Calculated properties

Compound, Case, Functional, Remark, Result
the reaction Al(hfac)(CH3)2* → Al(CH3)2* + hfac* on Al/Cu-terminated θ-CuAl2(101), hfac: hexafluoroacetylacetonate, optB88-vdW//rev-vdW-DF2, "the same calculation in rev-vdW-DF2 missed its lab check; no saddle, and the path may rise further", energy of the proposed path's top above the adsorbed reactant 0.85 eV; energy of the proposed path's top relative to the gas-phase reactant -1.13 eV
the reaction NbF5* → NbF4* + F* on Si-terminated NbSi2(10-12) precovered with 13.7 F per nm², 1.53 nm² cell, rev-vdW-DF2, "this method missed its lab check on clean surfaces' barriers; the surface itself rearranges; an adsorbed state may be short-lived; it may split as it lands; the layer rearranges into a higher form than its reference, and a lower one may exist; may include a further rebuilding of the surface; no saddle, and the path may rise further", energy of the proposed path's top above the adsorbed reactant 2.76 eV
"dissociation of adsorbed SiH2I2 into adsorbed SiHI2 and H on the Co-covered, Si-terminated CoSi2(111) surface (5.4 Co nm⁻²)", 1.12 nm² cell, r2SCAN+rVV10//rev-vdW-DF2, the same calculation in rev-vdW-DF2 missed its lab check on clean surfaces' barriers; may include the slab's own magnetism; an adsorbed state may be short-lived; it may split as it lands; no saddle was found on the path, energy of the proposed path's top above the adsorbed reactant 0.15 eV
breakup of Ni(acac)* into adsorbed Ni and adsorbed acac on Ni/Si-terminated NiSi(111), acac: acetylacetonate, RPBE//rev-vdW-DF2, no saddle was found on the path, energy of the proposed path's top above the adsorbed reactant 0.08 eV